{"compound": "polar orthorhombic (Pca21) Hf0.5Zr0.5O2 with La on 3.12% of the cation sites and P on 3.12% of the cation sites", "system": "unstressed, a single quasi-random Hf15Zr15LaPO64 supercell, uniform P reversal in which polar and spacer layers trade places", "method": "HSE06 on r²SCAN+rVV10 geometries", "remark": "not checked against measurements", "energy barrier for polarization reversal [meV per formula unit]": 53.4}
{"compound": "polar orthorhombic (Pca21) HfO2 with Al on 6.25% of the cation sites and Ta on 6.25% of the cation sites", "system": "(001) film, -2% biaxial strain, one Hf28Al2Ta2O64 SQS, lowest-barrier unconstrained switching path found, 32 f.u.", "method": "LDA", "remark": "not checked against measurements; the path passes a structure below both polar states", "energy barrier for polarization reversal [meV per formula unit]": 37.0}
{"compound": "Pca2₁ ZrO2 with 6.25% Ga on cation sites, compensated by vacancies on 1.56% of O sites", "system": "(111) film, +1% biaxial strain, Zr30Ga2O63 SQS cell, homogeneous polarization switching with polar and spacer layers interchanged", "method": "LDA", "remark": "not checked against measurements", "energy barrier for polarization reversal [meV per formula unit]": 31.9, "energy difference between the reversed and initial states at fixed dopant positions [meV per formula unit]": 27.1, "spontaneous polarization Ps (half the switched charge along c) [μC/cm2]": 44.5}
{"compound": "polar orthorhombic (Pca21) Hf0.5Zr0.5O2 with Al on 6.25% of the cation sites and Ta on 6.25% of the cation sites", "system": "film orientation (001), biaxial strain -2%, one Hf14Zr14Al2Ta2O64 SQS, switching path: uniform, via Pbcm, oxygen through the cation planes", "method": "LDA", "remark": "not checked against measurements", "energy barrier for polarization reversal [meV per formula unit]": 125.1, "energy difference between the reversed and initial states at fixed dopant positions [meV per formula unit]": 1.7, "spontaneous polarization Ps (half the switched charge along c) [μC/cm2]": 70.8}